Simulation summary

| compound | case | functional | remark | result |
|---|---|---|---|---|
| interstitial N at the coincidence interface of Al-terminated θ-CuAl2(001) with TiN(001) | one solute atom per 0.72 nm², matched at 1:4 surface cells, rotated by 0°, TiN strained by 0.3% and 0.3% | DFT-PBEsol | not checked against measurements; an idealized interface, with no sites tried inside the TiN | segregation energy from an interstitial site in bulk CuAl2 (negative if bound) (most stable site) -0.07 eV |
| interstitial H at the Σ5 (310)[001] symmetric tilt grain boundary in θ-CuAl2 | most stable interstitial site, one solute atom per 0.91 nm² | DFT-r2SCAN | not checked against measurements | segregation energy from an interstitial site in bulk CuAl2 (negative if bound) 0.03 eV |
| interstitial N at the metastable form of the coincidence interface of Al-terminated θ-CuAl2(001) with N-terminated WC-type TaN(0001) | one solute atom per 1.08 nm², matched at 3:15 surface cells, rotated by 15°, TaN strained by 0.1% and -3.7% | RPBE | not checked against measurements; an idealized interface, with no sites tried inside the TaN; the clean interface may be only metastable; a lower structure may exist | segregation energy from an interstitial site in bulk CuAl2 (negative if bound) (most stable site) -0.31 eV |
| interstitial C at the coincidence interface of Al-terminated θ-CuAl2(001) with O-terminated α-quartz SiO2(0001) | one solute atom per 1.08 nm², matched at 3:5 surface cells, rotated by 15°, SiO2 strained by 3.5% and -0.4% | RPBE | not checked against measurements; an idealized interface, with no sites tried inside the SiO2; the partner has distorted | segregation energy from an interstitial site in bulk CuAl2 (negative if bound) (most stable site) -1.00 eV |
| interstitial H at the coincidence interface of Al-terminated θ-CuAl2(001) with two sheets of graphene | one solute atom per 1.08 nm², matched at 3:20 surface cells, rotated by 15°, graphene strained by 3.5% and -0.4% | r²SCAN+rVV10 | not checked against measurements; an idealized interface, with no sites tried inside the graphene | segregation energy from an interstitial site in bulk CuAl2 (negative if bound) (most stable site) -0.54 eV |
| interstitial N at the coincidence interface of Al-terminated θ-CuAl2(001) with Ti(0001) | most stable interstitial site, one solute atom per 1.08 nm², matched at 3:15 surface cells, rotated by 15°, Ti strained by 0.1% and -3.6% | DFT-r2SCAN | not checked against measurements; an idealized interface, with no sites tried inside the Ti; the partner has distorted; the host has moments that may be an artifact; the interface was relaxed in a higher electronic state | segregation energy from an interstitial site in bulk CuAl2 (negative if bound) -1.91 eV |